amorphous In-Ga-Zn-O (In:Ga:Zn = 3:1:2), O atom (bonded to 3 In and 1 Zn; 3.23 Å from the defect) at interstitial H (charge -1; as H on metal; nearest metals Zn at 1.7 Å, In at 1.9 Å, In at 2.8 Å, Zn at 3.0 Å and Zn at 3.2 Å) | LAK on r2SCAN geometries (remark: such values missed their lab check; a learned potential made the glass; usually not the lowest form at this charge; includes a lasting rearrangement of the glass) | ¹⁷O quadrupolar coupling constant C_Q: 1.25 MHz